First-principles data

Task: estimate the r2SCAN-D4//rev-vdW-DF2 result for solid Fe(C5H4SiMe3)2 (C5H4SiMe3 has SMILES C[Si](C)(C)c1cc[cH-]c1) (molecular crystal, space group P21/c, 2 formula units per primitive cell) (remark: the same calculation in rev-vdW-DF2 missed its lab check on differences between like compounds).
Answer: Δ_subH at 298 K 97.5 kJ/mol

Task: estimate the rev-vdW-DF2 result for solid Pb(C9H10NS2)2 (C9H10NS2 has SMILES CN(Cc1ccccc1)C(=S)[S-]) (molecular crystal, space group P2/c, 2 formula units per primitive cell) (remark: this method missed its lab check on differences between like compounds; this functional's sublimation energies depend on the pseudopotentials).
Answer: Δ_subH at 298 K 203.2 kJ/mol